At the r2SCAN on HSE06 geometries level, Rh on Ga's site in InGaZnO4 [P2/m] (Ga and Zn ordered in rows, charge +1, spin 1/2, about Cs symmetry, nucleus: In with 6 O at 2.16 to 2.23 Å, 4.98 Å from the atom with the most spin, mean of 2 alike) shows a quadrupole coupling eQVzz/h of ¹¹⁵In of 180 MHz and a net spin on the atom (in its Voronoi cell) of 0.000 electrons.

According to r2SCAN on HSE06 geometries, the zinc-hydrogen pair (Zn_In–Hᵢ) in bixbyite In₂O₃ [Ia-3] (charge +1, spin 1/2, on the In site with 6 O at a mean 2.19 Å, about C1 symmetry, nucleus: In with 6 O at 2.13 to 2.29 Å, 4.79 Å from the atom with the most spin) (remark: the sign means little, as η is near 1) has a quadrupole coupling eQVzz/h of ¹¹⁵In of -92.5 MHz.